Task: estimate the PET-OMat-S (machine-learned potential) result for HfZrNb4N6 [C2/m].
Answer: formation energy -1.26 eV/atom

Q: What does r2SCAN give for Hf4NbN5 [I4/mmm] (remark: doubtful: it includes the strain energy of another functional's geometry)?
A: The formation energy is -1.81 eV/atom.